DFT results

Q: What does PBEsol give for a slab cut parallel to the (0001) plane of Mo4Ta (thickness ≈ 14 Å, indexed as {111} in the underlying cubic cell, Re substituted for the outermost Mo) (remark: doubtful)?
A: The D(E) averaged from about 0.2 eV below to about 0.2 eV above EF is 0.706 states/eV per atom.

Q: What does WC give for ordered W0.5Mo0.5Si2 (110) (Cmme) (3.9 Å thick layer)?
A: The D(E) averaged from about 0.2 eV below to about 0.2 eV above EF is 0.519 states/eV per atom.

Q: What does LDA give for the (111) facet of gold (Au) (Im-3m) (8.6 Å thick layer)?
A: The D(E) averaged from about 0.2 eV below to about 0.2 eV above EF is 0.354 states/eV per atom.

Q: What does PBEsol give for Si2Sn (110) (I4/mmm) (7.1 Å thick layer) (remark: doubtful: the k-mesh, or the interpolation on it, may be too coarse)?
A: The D(E) averaged from about 0.2 eV below to about 0.2 eV above EF is 0.431 states/eV per atom.

Task: estimate the LDA result for the (110) surface of Li2AgPb (F-43m) (4.7 Å film).
Answer: D(E) averaged from about 0.2 eV below to about 0.2 eV above EF 0.448 states/eV per atom

Task: estimate the PBEsol result for B31 rhodium germanide (001) (6.5 Å thick layer).
Answer: D(E) averaged from about 0.2 eV below to about 0.2 eV above EF 0.504 states/eV per atom

Task: estimate the PBE result for C40 tantalum disilicide.
Answer: D(E) averaged from about 0.2 eV below to about 0.2 eV above EF 0.365 states/eV per atom

Q: What does r2SCAN give for Co2Si2Zr (100) (I4/mmm) (7.4 Å thick layer)?
A: The D(E) averaged from about 0.2 eV below to about 0.2 eV above EF is 0.896 states/eV per atom.